First-principles data

According to DFT-LDA, Ga4Sb3As in P-43m (remark: doubtful: it includes the strain energy of another functional's geometry) has an energy relative to the composition-weighted average of GaSb and GaAs in their F-43m forms of 20.23 meV/atom.
According to DFT-LDA, CuAu-ordered AsGa2Sb in P-4m2 (remark: doubtful: it includes the strain energy of another functional's geometry) has an energy relative to the composition-weighted average of GaSb and GaAs in their F-43m forms of 28.91 meV/atom.